First-principles data

According to r2SCAN on HSE06 geometries, Hf on Al's site next to a vacancy of O in α-Al2O3 (R-3c) (charge -2, spin 1/2, about C1 symmetry, nucleus: Hf with 5 O at 2.10 to 2.33 Å, part of the defect and with the most spin) has a site spin magnetisation (Voronoi-cell integration) of 0.434 electrons.
At the harmonic transition-state theory on optB88-vdW//rev-vdW-DF2 level, the reaction Ru(Me-amd)2(CO)2* → Ru(CH3NC(CH3)NCH2)(Me-amd)(CO)2* + H* on Al-terminated RuAl(100) precovered with 1.9 CH3CH(CH2)CH3 per nm² (1.61 nm² cell, Me-amd: N,N'-dimethylacetamidinate) (remark: the same calculation in rev-vdW-DF2 missed its lab check on clean surfaces' barriers; any barrier to entering the layer is left out; may be too fast, as any rise to the separated fragments isn't counted) shows a log10 γ (reaction probability per gas-phase collision with the surface, no blocking by the layer, 300 °C) of 0.0.
At the harmonic transition-state theory on optB88-vdW//rev-vdW-DF2 level, the reaction RhCl(CO)2* → RhCl(CO)* + CO* on Rh(111) precovered with 11.9 Al per nm² (1.01 nm² cell) (remark: the same calculation in rev-vdW-DF2 missed its lab check on clean surfaces' barriers; a bond is so stretched that an adsorbate may be little more than its pieces; an adsorbed state may be short-lived; it may split as it lands; the search may have missed a lower arrangement of the layer; may be too fast, as any rise to the separated fragments isn't counted) shows a lg(k_fwd/s⁻¹) at 200 °C of 5.6, a lg(k_fwd/s⁻¹) at 300 °C of 6.9 and a lg(k_fwd/s⁻¹) at 400 °C of 7.8.
At the r²SCAN level, an O atom (bonded to 2 In, 1 Ga and 1 Zn; 3.41 Å from the defect) at interstitial H (charge +1; as a hydroxyl; nearest metals Ga at 2.4 Å, In at 2.6 Å, Ga at 2.7 Å, Ga at 3.1 Å and Ga at 3.2 Å) in amorphous 3:2:1 indium-gallium-zinc oxide (remark: not checked against measurements; a learned potential made the glass; includes a lasting rearrangement of the glass; without the cell's charged background, about 0.2 eV higher per unit of positive charge; with the core hole its sign may differ) shows an initial-state ΔBE(O 1s) vs. the O mean in the defect-free film of -0.04 eV and a defect-induced initial-state shift in the O 1s binding energy of the same atom of -0.03 eV.